Simulation summary

BP in F-43m, P on B's site at the P core of the 30° Shockley partial, Burgers vector 1/6⟨112⟩, line along ⟨110⟩, glide plane (111), core structure: glide set, with its core atoms paired along the line, one defect per 12.8 Å of line / r²SCAN / distance from P to its nearest atom (at the core, charge 0): 2.15 Å / Löwdin charge of P (at the core, charge 0): 0.16 e / distance of its best site from the core's centre (charge 0): 2.4 Å / excess Voronoi volume of its best site in the clean core (charge 0): 7.0 %